Within PBEsol, LiGeN in Pnma, no. 62 (remark: doubtful) is found to have a mean electron effective mass of 1.52 m_e.
Within HSE06+D3, C$_{2}$ZnN$_{2}$Te$_{2}$ in C2/m, no. 12 (at 0.5 GPa) is found to have a lattice constant a of 13.30 Å, a lattice constant b of 4.004 Å, a lattice constant c of 5.960 Å, a density of 3.910 g/cm³ and a mean distance to the nearest neighbour of 1.650 Å.
Ni$_{2}$La$_{3}$N$_{6}$ in I4/mmm, no. 139 was studied in PBEsol (remark: not the ground state; doubtful), where its bulk modulus equals 148 GPa.
Within PET-OMAD-S+D3(BJ) (machine-learned potential), InCd$_{2}$NaSe$_{4}$ in I$\bar{4}$2m, no. 121 is found to have a lowest optical phonon at the zone centre (negative if imaginary) of 34.19 cm⁻¹.
CrVB$_{4}$ in Pmma, no. 51 was studied in PBEsol, where its longitudinal speed of sound in a polycrystal equals 10.27 km/s, its transverse speed of sound in a polycrystal equals 6.318 km/s and its elastic Debye temperature equals 1058 K.
Within GFN1-xTB (tight binding), SnTi$_{2}$ZrS$_{8}$ in P2, no. 3 (remark: doubtful: it relaxed to a cell whose proportions differ from the given one's by over 8%) is found to have a density of states within about 0.4 eV of the Fermi level of 0.636 states/eV per atom.
Within r2SCAN, SrGe$_{2}$P$_{2}$ in R$\bar{3}$m, no. 166 (remark: doubtful: it includes the strain energy of another functional's geometry) is found to have a formation energy of -0.45 eV/atom.
Within HSE06, HgCdMg$_{2}$SeTe$_{3}$ in Pm, no. 6 is found to have a mean electron effective mass of 0.14 m_e.
Within HSE06, FeGaSn in Pmmm (remark: not the ground state; doubtful: it includes the strain energy of another functional's geometry) is found to have a formation energy of 0.56 eV/atom.
Within HSE06, Ga$_{4}$Si$_{2}$TeSe in I$\bar{4}$, no. 82 (at 1 GPa) is found to have a volume of 24.2 Å³/atom.
Al$_{2}$CuSbSe$_{2}$ in I$\bar{4}$m2, no. 119 was studied in PBEsol, where its formation energy equals -0.38 eV/atom.
Within r²SCAN+D3(BJ), CBrN in Pmmn, no. 59 is found to have a mean electron effective mass of 0.73 m_e.
CsCdIrCl6 in P312 was studied in r2SCAN (remark: doubtful), where its hole mass (harmonic mean over directions) equals 3.159 m_e.
Ga$_{2}$Sn$_{4}$S in C2/m, no. 12 was studied in PET-OMat-S (machine-learned potential), where its lowest optical phonon at the zone centre (negative if imaginary) equals 35.45 cm⁻¹.
Within HSE06, KGdSe$_{2}$ in R$\bar{3}$m, no. 166 is found to have a formation energy of -1.95 eV/atom.
Within BEEF-vdW, AlV$_{7}$N$_{2}$ in Fm$\bar{3}$m, no. 225 is found to have a bulk modulus of 215 GPa.